At the scalar-relativistic Hartree-Fock level, the manganese–selenium neutral-atom pair in isolation (lowest electronic state found, head-on collision, by centre-of-mass energy) (remark: not checked against measurements) shows a distance of closest approach (at 1000 eV) of 0.553 Å and a distance of closest approach (at 3000 eV) of 0.3872 Å.

At the scalar-relativistic PBE0 level, an isolated pair of neutral Mg and Ir atoms (lowest electronic state found, head-on collision, by centre-of-mass energy) (remark: not checked against measurements) shows a distance of closest approach (at 300 eV) of 0.778 Å, a distance of closest approach (at 1000 eV) of 0.549 Å and a distance of closest approach (at 3000 eV) of 0.3799 Å.

At the scalar-relativistic PBE0 level, the germanium–thallium neutral-atom pair in isolation (lowest electronic state found, head-on collision, by centre-of-mass energy) (remark: not checked against measurements; lacks spin-orbit coupling, which matters here) shows a distance of closest approach (at 1 eV) of 2.013 Å, a distance of closest approach (at 3 eV) of 1.888 Å, a distance of closest approach (at 10 eV) of 1.670 Å, a distance of closest approach (at 30 eV) of 1.434 Å and a distance of closest approach (at 100 eV) of 1.167 Å.

At the scalar-relativistic PBE0 level, the boron–phosphorus neutral-atom pair in isolation (lowest electronic state found, head-on collision, by centre-of-mass energy) (remark: not checked against measurements) shows a distance of closest approach (at 1 eV) of 1.312 Å, a distance of closest approach (at 3 eV) of 1.253 Å, a distance of closest approach (at 10 eV) of 1.124 Å, a distance of closest approach (at 30 eV) of 0.931 Å, a distance of closest approach (at 100 eV) of 0.657 Å and a distance of closest approach (at 300 eV) of 0.4523 Å.

According to scalar-relativistic LDA, the nickel–rhenium neutral-atom pair in isolation (lowest electronic state found, head-on collision, by centre-of-mass energy) (remark: not checked against measurements; lacks spin-orbit coupling, which matters here) has a distance of closest approach (at 1 eV) of 1.632 Å, a distance of closest approach (at 3 eV) of 1.575 Å, a distance of closest approach (at 10 eV) of 1.451 Å, a distance of closest approach (at 30 eV) of 1.277 Å and a distance of closest approach (at 100 eV) of 1.057 Å.

According to scalar-relativistic Hartree-Fock, the neon–chromium neutral-atom pair in isolation (lowest electronic state found, head-on collision, by centre-of-mass energy) (remark: not checked against measurements) has a distance of closest approach (at 1000 eV) of 0.4026 Å and a distance of closest approach (at 3000 eV) of 0.2508 Å.

According to scalar-relativistic PBE0, an isolated pair of neutral Al and S atoms (lowest electronic state found, head-on collision, by centre-of-mass energy) (remark: not checked against measurements) has a distance of closest approach (at 1 eV) of 1.552 Å, a distance of closest approach (at 3 eV) of 1.496 Å, a distance of closest approach (at 10 eV) of 1.362 Å, a distance of closest approach (at 30 eV) of 1.154 Å, a distance of closest approach (at 100 eV) of 0.850 Å and a distance of closest approach (at 300 eV) of 0.612 Å.

At the scalar-relativistic ωB97M-V level, the molybdenum–mercury neutral-atom pair in isolation (lowest electronic state found, head-on collision, by centre-of-mass energy) (remark: not checked against measurements) shows a distance of closest approach (at 1 eV) of 2.346 Å, a distance of closest approach (at 3 eV) of 2.130 Å, a distance of closest approach (at 10 eV) of 1.841 Å, a distance of closest approach (at 30 eV) of 1.546 Å, a distance of closest approach (at 100 eV) of 1.231 Å and a distance of closest approach (at 300 eV) of 0.980 Å.